zircon-type BiVO4; r2SCAN; energy separation between the two highest valence bands: 0.69 eV
Cs2Ag2ZrTe4 [#21]; r2SCAN+rVV10; energy separation between the two highest valence bands: 0.48 eV
NiSi64 [#215]; r2SCAN; energy separation between the two highest valence bands: 0.00 eV
AgScP2S6 [#163]; r2SCAN+rVV10; energy separation between the two highest valence bands: 0.00 eV
C9H14N3O10S3Sm [#2]; r2SCAN+rVV10; energy separation between the two highest valence bands: 0.05 eV
CsAu2SbSe4 [I222]; r2SCAN+rVV10; energy separation between the two highest valence bands: 0.39 eV
Rb6Au2BrCl3 [#12]; r2SCAN+rVV10; energy separation between the two highest valence bands: 0.00 eV
Sc3Al5O12 [#230]; r2SCAN; energy separation between the two highest valence bands: 0.00 eV
C4H4N6O2 [#14]; r2SCAN+rVV10; energy separation between the two highest valence bands: 0.00 eV
KBe2ScF8 [#12]; r2SCAN; energy separation between the two highest valence bands: 0.00 eV
Na3Ag3HgCl8 [#166]; r2SCAN; energy separation between the two highest valence bands: 0.00 eV
Na2ZnGeSe4 [#82]; r2SCAN+rVV10; energy separation between the two highest valence bands: 0.51 eV